Simulation summary

Ta2NbGa [#123]
functional: r2SCAN
average volume of tantalum atoms by Bader partitioning: 17.6 Å^3
average volume of niobium atoms by Bader partitioning: 16.6 Å^3
average volume of gallium atoms by Bader partitioning: 16.9 Å^3

Sr3Ag8Al3 [C2/m]
functional: r2SCAN
average volume of strontium atoms by Bader partitioning: 19.2 Å^3
average volume of silver atoms by Bader partitioning: 26.1 Å^3
average volume of aluminum atoms by Bader partitioning: 15.2 Å^3

Ra(IO3)2 [#15]
functional: r2SCAN
average volume of radium atoms by Bader partitioning: 28.0 Å^3
average volume of iodine atoms by Bader partitioning: 18.7 Å^3
average volume of oxygen atoms by Bader partitioning: 16.8 Å^3

V6MnAl [#38]
functional: r2SCAN
average volume of vanadium atoms by Bader partitioning: 12.7 Å^3
average volume of manganese atoms by Bader partitioning: 15.7 Å^3
average volume of aluminum atoms by Bader partitioning: 14.0 Å^3